Q: What does HISS give for near-interface N_O in an a-Al2O3/a-InGaZn4O7 stack (d_int = 2.2 Å (in a-InGaZn4O7, from interface #1)) (remark: one site in one model; a metastable level in HSE06; includes a wider rearrangement of the stack; the same calculation in HSE06 missed its lab check)?
A: The ε(+4/+3) − E_VBM, a-InGaZn4O7 is 2.40 eV and the ε(+3/+2) − E_VBM, a-InGaZn4O7 is 1.49 eV.